First-principles data

| Crystal | Case | Method | Remark | Result |
|---|---|---|---|---|
| amorphous InGaZnO4 | interstitial Al, mean over sites | r2SCAN | the same calculation in HSE06 failed its lab check; a learned potential made the glass; only 1 of 6 sites gave a value | ε(3+/2+) − E_v 1.72 eV; ε(2+/1+) − E_v 1.19 eV; ε(3+/1+) − E_v 1.46 eV |
| amorphous As28Sb8Te40Se24 | - | r²SCAN+rVV10 | a learned potential made the glass | constant-volume specific heat (harmonic approximation, 500 K) 0.245 kJ/(kg K); constant-volume specific heat (harmonic approximation, 600 K) 0.245 kJ/(kg K) |
| melt-quenched amorphous Hf0.58Mg0.42O1.58 | - | r²SCAN with HSE06's shift | a learned potential made the glass | theoretical optical band gap (Tauc) 5.715 eV; refractive index at a wavelength of 633 nm 1.945 |
| amorphous Hf63Si27Ta10 oxide | - | r²SCAN+rVV10 | a learned potential made the glass | constant-volume specific heat (harmonic approximation, 100 K) 0.131 kJ/(kg K); constant-volume specific heat (harmonic approximation, 150 K) 0.194 kJ/(kg K); constant-volume specific heat (harmonic approximation, 200 K) 0.245 kJ/(kg K); constant-volume specific heat (harmonic approximation, 250 K) 0.285 kJ/(kg K); constant-volume specific heat (harmonic approximation, 300 K) 0.316 kJ/(kg K); constant-volume specific heat (harmonic approximation, 400 K) 0.358 kJ/(kg K) |
| melt-quenched amorphous O-Al (40 at.% Al, balance O) | Rh_Al defect, mean of the individual site values | HSE06 | this method missed its lab check; a learned potential made the glass; often inside a band | E_t − E_V, vertical transition -1 → -2 6.07 eV; vertical charge transition level below the CBM, charge -1 to -2 -0.57 eV |
| a-Fe0.65Ge0.35 | - | r2SCAN | a learned potential made the glass | density ρ 7.78 g/cm3 |
| melt-quenched amorphous SiN (atomic ratio Si:N = 75:25, mass density 2.651 g cm⁻³) | - | r²SCAN+rVV10 | a learned potential made the glass | Young modulus 151.936 GPa; average coordination number 3.747; average bond length 2.107 Å; formation energy E_f -0.251 eV per atom; calculated pressure 2.337 GPa |
| melt-quenched amorphous Ti0.9Ge0.1Ox | - | r2SCAN | a learned potential made the glass | static relative permittivity 28.800 |